Calculated properties

r2SCAN+rVV10 predicts that HfOSe [R-3m] has a density of 8.57 g/cm3, an energy above the convex hull of competing phases of 76 meV/atom and a cohesive energy of 6.71 eV/atom. r2SCAN predicts that rhombohedral Mg2BN2(N3) [R-3m] has a density of 2.28 g/cm3, an energy above the convex hull of competing phases of 127 meV/atom and a cohesive energy of 4.80 eV/atom. r2SCAN gives orthorhombic KRh(CN)2 [Amm2] a density of 3.22 g/cm3 and a cohesive energy of 5.42 eV/atom. r2SCAN predicts that beta-Li3VO4 has a density of 2.68 g/cm3, an energy above the convex hull of competing phases of -155 meV/atom and a cohesive energy of 5.14 eV/atom. r2SCAN predicts that BaCaCu [P63/mmc] has a density of 3.52 g/cm3, an energy above the convex hull of competing phases of 33 meV/atom, a cohesive energy of 2.71 eV/atom and a N(EF) of 0.83 per eV per atom. r2SCAN predicts that Na3ScF6 [P21/c] has a density of 2.94 g/cm3 and a cohesive energy of 4.77 eV/atom. Measurements on it find a density of 2.87 g/cm³ (β, X-ray density, X-ray diffraction). r2SCAN predicts that VPdSi [Pnma] has a density of 7.21 g/cm3, an energy above the convex hull of competing phases of 56 meV/atom, a cohesive energy of 5.06 eV/atom and a N(EF) of 0.10 per eV per atom. PBE gives trigonal AlSb [P-3m1] a density of 4.10 g/cm3, an energy above the convex hull of competing phases of 124 meV/atom, a cohesive energy of 3.11 eV/atom and a N(EF) of 0.02 per eV per atom. In the lab, AlSb (F-43m) shows a cohesive energy of 3.6 eV per atom (enthalpy of atomisation). In the lab, AlSb (sphalerite, F-43m) shows a density of 4.218 g/cm³. r2SCAN+D4 gives orthorhombic Ti6O3Te4I2 [Immm] a density of 5.24 g/cm3, an energy above the convex hull of competing phases of 20 meV/atom and a N(EF) of 0.11 per eV per atom. r2SCAN+rVV10 gives tetragonal CsAuBrCl2 [I4/mmm] a density of 5.20 g/cm3, an energy above the convex hull of competing phases of 15 meV/atom and a cohesive energy of 2.95 eV/atom. r2SCAN+D3 gives cubic Br [Pm-3n] a density of 4.52 g/cm3, an energy above the convex hull of competing phases of 478 meV/atom and a N(EF) of 1.49 per eV per atom. In the lab, Br2 (solid, Cmce) shows a density of 4.05 g/cm³. r2SCAN+rVV10 predicts that tetragonal CuHg2GaTe4 [I-42m] has a density of 7.08 g/cm3, an energy above the convex hull of competing phases of 13 meV/atom and a cohesive energy of 2.56 eV/atom.